DFT results

monoclinic hafnia, As(Hf) center, total magnetic moment 0 μB for q = +1 and 1 μB for q = 0; DD-r2SCAN (remark: one charge is never the lowest (negative U)); (+/0) donor level above the valence band: 3.21 eV; (+/0) donor level below the conduction band: 3.37 eV
magnesium aluminate spinel, C(O) center; r2SCAN with HSE06 band edges (remark: an unsure finite-size correction; the host's gap may be too narrow); (4+/3+) transition level above the valence band: 1.98 eV; (4+/3+) transition level below the conduction band: 5.20 eV
silicon, Ir(Si) center; G0W0@r2SCAN + r2SCAN relaxation energies (remark: spin-orbit coupling matters here, and is left out; less sure for a partly filled d or f shell; not converged with the cell's size; not checked against measurements); (+/0) donor level above the valence band: 0.66 eV; vs expt.: Si (Fd-3m): defect level below the conduction band = 0.62 eV (for Ir, donor, substitutional, DLTS)
4H-silicon carbide (space group P6₃mc), Ti(Si)-V(C) complex, at the h site of C and the k site of Si, spin moment 0 μB in charge state 0 and 1 μB in charge state -1; r²SCAN (remark: the spin is unsure; this method missed its lab check); (0/-) acceptor level above the valence band: 1.55 eV; (0/-) acceptor level below the conduction band: 1.06 eV
rutile TiO2 (space group P42/mnm), interstitial Ru; HSE06 (remark: a lower state may be missing; less sure for a partly filled d or f shell; the host's gap is unsure; this method missed its lab check); (5+/4+) transition level above the valence band: 1.32 eV; (5+/4+) transition level below the conduction band: 2.08 eV; (2+/+) double donor level above the valence band: 3.27 eV; (2+/+) double donor level below the conduction band: 0.14 eV
orthorhombic ordered Hf₀.₅Zr₀.₅O₂ (space group Cmmm), As(Zr) center; G0W0@r2SCAN + r2SCAN relaxation energies (remark: the host's gap may be too narrow; not converged with the cell's size; not checked against measurements); (+/-) transition level above the valence band: 2.91 eV
zincblende Ge₀.₅Si₀.₅, Au(Si) center; HSE06 (remark: spin-orbit coupling matters here, and is left out; less sure for a partly filled d or f shell); (+/0) donor level above the valence band: 0.26 eV; (+/0) donor level below the conduction band: 0.84 eV; (0/-) acceptor level above the valence band: 0.61 eV; (0/-) acceptor level below the conduction band: 0.49 eV
CaF2 (space group Fm-3m), P on F's site; HSE06 (remark: an unsure finite-size correction; the carriers may be the host's own; a charge may not be stable; the host's gap may be too narrow); (6+/4+) transition level above the valence band: 1.90 eV; (6+/4+) transition level below the conduction band: 7.54 eV
magnesium oxide, N(O) center; r2SCAN with HSE06 band edges (remark: the carriers may be the host's own; a charge may not be stable; the host's gap may be too narrow; this method missed its lab check); (2+/+) double donor level above the valence band: 0.37 eV; (2+/+) double donor level below the conduction band: 6.17 eV
monoclinic zirconium dioxide, S(O) center, on O bonded to 3 Zr at 2.09 Å on average, magnetization 1 μB per cell at charge +5 and 0 μB per cell at charge +4, not the lowest-energy form at charge +4; r²SCAN (remark: it has rearranged away from the named sites; one charge is never the lowest (negative U); an unsure charge correction; one charge would lose its carrier to a band; the host itself traps this carrier about as well; this method missed its lab check); (5+/4+) transition level above the valence band: -0.06 eV; (5+/4+) transition level below the conduction band: 4.22 eV
cassiterite (tin dioxide), Y(Sn) center, global-minimum configuration found for each charge state; DD-r2SCAN (remark: not checked against measurements); (+/0) donor level above the valence band: 0.95 eV; dε(+1/0)/dP, referenced to the VBM: -3 meV/GPa; pressure coefficient of the depth of the (+1/0) charge transition level below the conduction band edge: 56 meV/GPa
additional magnesium atom in the amorphous AlN matrix, averaged over the lowest-energy site in each cell; PBEsol on r2SCAN geometries (remark: not checked against measurements; a learned potential made the glass; a charge between them is left out, as it didn't stay on the guest); (2+/0) transition level above the valence band: 1.55 eV
substitutional O₂ on the S site in freestanding single-layer 1T-ZrS₂; HSE06 (remark: the same atoms are lower as another defect; one charge is never the lowest in HSE06 (negative U); such values missed their lab check); (2+/+) double donor level above the valence band: 0.39 eV; (2+/+) double donor level below the conduction band: 1.66 eV; Fermi-level position of the +2/+1 charge-state transition, with the vacuum level as zero: -6.71 eV
Be on In's site in free-standing monolayer InSe; dielectric-dependent range-separated hybrid r2SCAN (remark: such values missed their lab check); (+/0) donor level above the valence band: 1.33 eV; (+/0) donor level below the conduction band: 1.85 eV; Fermi-level position of the +1/0 charge-state transition, with the vacuum level as zero: -5.62 eV; (0/-) acceptor level above the valence band: 1.68 eV; (0/-) acceptor level below the conduction band: 1.50 eV; Fermi-level position of the 0/-1 charge-state transition, with the vacuum level as zero: -5.26 eV
2H-molybdenum diselenide, Zr(Mo) center; HSE06 (remark: less sure for a partly filled d or f shell); (-/2-) double acceptor level above the valence band: 0.71 eV; (-/2-) double acceptor level below the conduction band: 0.70 eV
an adatom of Ti on free-standing monolayer 2H-MoTe2; r2SCAN+rVV10 with spin–orbit coupling (remark: the same atoms are lower as another defect; such values missed their lab check); (2+/+) double donor level above the valence band: -0.25 eV; (2+/+) double donor level below the conduction band: 1.28 eV; Fermi-level position of the +2/+1 charge-state transition, with the vacuum level as zero: -5.19 eV; (+/0) donor level above the valence band: 0.58 eV; (+/0) donor level below the conduction band: 0.46 eV; Fermi-level position of the +1/0 charge-state transition, with the vacuum level as zero: -4.36 eV